First-principles data

Formula, Symmetry, Case, Method, Result
ScAgIn2, "P4/mmm, no. 123", "neutral V_In, indium chemical potential at its upper limit", r2SCAN meta-GGA, E_f 1.6 eV
Cu8Sn3GeS12, "P1, no. 1", (001) face, r2SCAN meta-GGA, surface energy per unit area 0.3 J m⁻²
Mg2TeSe, R3m, N on Te's site, "the study of a defect (r2SCAN+rVV10, along one configuration coordinate)", full width at half maximum of the defect emission at room temperature 0.36 eV; total Huang-Rhys (HR) factor of the defect centre 15.6
Hf4AgZn, "P4/mmm, no. 123", -, r2SCAN meta-GGA, formation energy per atom -0.2 eV/atom